## Mg3YScCo2 [C2/m, No. 12]
optB88-vdW results
near-Fermi-level density of states (DOS, window half-width ≈ 0.4 eV): 0.834 states/eV per atom

## Hf2Pt3S7Se3 [Cm]
PET-OMat-S+D3(BJ) (machine-learned potential) results
G_H: 25.05 GPa
VRH Young's modulus: 62.12 GPa
Poisson's ratio (Hill): 0.240

## PdAu2In [I-4m2, No. 119], neutral Au vacancy defect (site 2 of 2), calculated in a cell of 32 atoms
HSE06 hybrid DFT results
near-Fermi-level density of states (DOS, window half-width ≈ 0.4 eV): 0.273 states/eV per atom

## zeta-V4C3, (11-20) surface, film thickness 4.3 Å
r2SCAN meta-GGA results
mean nearest-neighbor separation: 1.930 Å
distance between the top and bottom atomic planes of the slab: 3.015 Å
minimum atomic pair distance r_min: 1.852 Å

## tetragonal SiS2 [I-42d, No. 122], Ir atom occupying a Si lattice site, 1 in every 8 substituted
r2SCAN meta-GGA results
a: 5.602 Å
unit-cell edge length c: 8.618 Å
⟨d_NN⟩ (dopant site, 4-fold coordination): 2.243 Å
ΔV/V (per-atom volumes): 1.201 %

## Au3Ag4Sn2 [C2/m, No. 12]
HISS results
near-Fermi-level density of states (DOS, window half-width ≈ 0.4 eV): 0.254 states/eV per atom

## CoSn2 [I4/mcm, No. 140], Sb atom occupying a Sn lattice site, doped with 6.25% antimony
PBEsol+DMFT results
max. long-lived d moment (PM state): 0.168 μ_B
max. d-shell μ_inst: 1.389 μ_B

## MgLaAgIn [F-43m, No. 216], (110) surface, film thickness 10.3 Å
r2SCAN meta-GGA results
γ_surf: 0.9 J m⁻²

## ScBiSe3 [P21/m], (010) surface, 5.9 Å film
HSEsol results
computed band gap: 1.3 eV

## BaRuSbO6 [P312, No. 149], neutral interstitial H atom, 27-atom supercell, referenced to the pure elements
r2SCAN meta-GGA results
E_f: -0.5 eV

## Sr2CrTaO6 [I4/m, No. 87], neutral O vacancy defect (6-fold site), calculated in a cell of 30 atoms
r2SCAN+rVV10 results
remark: not the ground state
net μ_spin per cell: 9 μ_B
maximum spin magnetic moment on a single atom: 2.777 μ_B

## Hg5ZnS3Se3 [P3m1], Cl substituting for S (site 3 of 3), 1 in 9
r2SCAN+SOC results
remark: doubtful: it includes the strain energy of another functional's geometry
ΔE_sub: -0.2 eV

## Ba2SrReO6 [C2/m], neutral O interstitial, 30-atom cell, from the pure elements
HSE06 hybrid DFT results
remark: doubtful: it includes the strain energy of another functional's geometry
E_f: -1.3 eV

## ZrCuGa [Imm2, No. 44], neutral Cu on the Ga site, 24-atom supercell, referenced to the pure elements
rev-vdW-DF2 results
remark: doubtful: it includes the strain energy of another functional's geometry
E_f: 1.2 eV

## VMoPt4Si6 [Pm, No. 6]
HSE06 hybrid DFT results
near-Fermi-level density of states (DOS, window half-width ≈ 0.4 eV): 0.163 states/eV per atom

## BaCo2B2 [I4/mmm, No. 139]
HSE12 results
near-Fermi-level density of states (DOS, window half-width ≈ 0.2 eV): 0.183 states/eV per atom